r2SCAN predicts that Lu$_2$SnSe [R$\bar{3}$m] has a Debye temperature from elastic wave velocities of 226.1 K.
PET-OMAD-S (machine-learned potential) gives PdAl2 [P-62m] a Debye temperature from elastic wave velocities of 418.9 K.
AM05 predicts that KIBr$_2$ [R$\bar{3}$m] has a Debye temperature from elastic wave velocities of 91.58 K.
PBEsol predicts that MgYInCu [F$\bar{4}$3m] has a Debye temperature from elastic wave velocities of 265.2 K.
PBEsol gives RuMo2Al [Ama2] a Debye temperature from elastic wave velocities of 472.2 K.
PBEsol gives Na$_2$PbGeTe$_4$ [I$\bar{4}$2m] a Debye temperature from elastic wave velocities of 88.63 K.
PBEsol gives SrNb$_2$O$_6$ [Pbam] a Debye temperature from elastic wave velocities of 462.1 K.
CAM-B3LYP predicts that SrGeSb$_2$O$_8$ [C2/m] has a Debye temperature from elastic wave velocities of 364.8 K.